First-principles data

DD-r2SCAN run on cubic CaF2, vacancy–Y defect pair (Va(F)–Y(Ca)), in its lowest form at each charge (remark: not checked against measurements) finished: charge-state +1 relaxation volume, Fermi level pinned to the valence band edge = 0.6 Å³, relaxation volume ΔV_rel of the +1 charge state, Fermi energy at the conduction band edge = 12.0 Å³